DFT results

Q: What does DFT (PBE) give for Pt3Be2Pb (P6/mmm, #191)?
A: The total magnetic moment per atom is 0.00 μB per atom.

Q: What does r2SCAN+rVV10 give for CsCl-type thallium monoiodide?
A: The total magnetic moment per atom is 0.00 μB per atom.

Task: estimate the DFT (PBEsol) result for Ca2H2S3 (R-3m, #166).
Answer: total magnetic moment per atom 0.00 μB per atom

Task: estimate the r2SCAN meta-GGA result for PrFeB4 (Pbam, #55) (remark: 4f moments left out).
Answer: total magnetic moment per atom 0.33 μB per atom